Simulation summary

With DD-PBE0 on HSE06 geometries, we obtain for the sulfur-iron pair (S_N–Fe_Ga) in α-gallium(III) nitride (charge +1, spin 5/2, about C3v symmetry, nucleus: Ga with 4 N at 1.93 to 1.96 Å, 2.92 Å from the atom with the most spin, mean of 3 alike) (remark: the isotropic part lacks core polarization) an isotropic ⁶⁹Ga hyperfine coupling a of 6.40 MHz and an axial ⁶⁹Ga hyperfine coupling b (A∥ = a + 2b) of 1.12 MHz.